Calculated properties

cubic Ta3W5 [No. 229], Zr at the Ta position, 1-in-12 replacement by PBEsol -> ΔE_sub 0.83 eV
rhombohedral NaLi2MoF6 [No. 148] by r2SCAN -> calculated widest band gap in the vicinity of the Fermi level 3.085 eV, calculated E_LUMO − E_HOMO 3.085 eV
orthorhombic AuAsTe [No. 29], 2D form, thickness 1 layer by HSE06+D3 -> average nearest-neighbor distance 2.532 Å, vertical distance between the top and bottom atoms 5.535 Å, lattice parameter a 5.993 Å, b-axis lattice constant 6.164 Å
monoclinic PtSeS [No. 10] by LDA (remark: doubtful: it includes the strain energy of another functional's geometry) -> ΔE_mix vs. R-3m PtS2 and R-3m PtSe2 4.199 meV per atom
AgHg2AlTe4 [I-42m] by PET-MAD-S 1.6 (machine-learned potential) -> formation energy -0.33 eV per atom
TaNbCrRu [P4mm], (110) surface, 10.9 Å film by WC -> workfunction 4.63 eV
orthorhombic pentaniobium trisilicide [No. 69], Sb at the Si position (site 3 of 3), 1-in-12 replacement by PET-OMAD-S (machine-learned potential) -> ΔE_sub 2.30 eV
Mn3Ge [P63/mmc], (10-11) surface, 9.0 Å film by PBEsol (remark: doubtful) -> magnetization M 0.97 Bohr magnetons per atom
orthorhombic Cd5SSe4(100) slab [No. 71], 7.9-Å-thick slab by r2SCAN -> average nearest-neighbor distance 2.630 Å, vertical distance between the film's topmost and bottommost nuclei 6.387 Å, separation of the closest pair of atoms 2.544 Å
tetragonal In10Sn4Bi [No. 87] by HSE06 -> mean density of states in a window of roughly ±0.4 eV centred on E_F 0.369 states/eV per atom
monoclinic La2AgSi(010) slab [No. 11], 8.8-Å-thick slab by mBEEF -> workfunction 2.87 eV
orthorhombic Pb4SnS4Se(010) slab [No. 44], 11.8-Å-thick slab by HSE06 -> average nearest-neighbor distance 2.689 Å, vertical distance between the film's topmost and bottommost nuclei 9.576 Å, separation of the closest pair of atoms 2.544 Å